First-principles data

We ran HSE06 on Al₅P₃BiSb (No. 160) and found that its computed band gap is 0.28 eV. We ran MS-PBEl on BaRh₂Cu intermetallic (No. 166) and found that its DOS near E_F (about ±0.2 eV) is 1.033 states/eV per atom and its average Fermi velocity is 1.749 10⁵ m/s.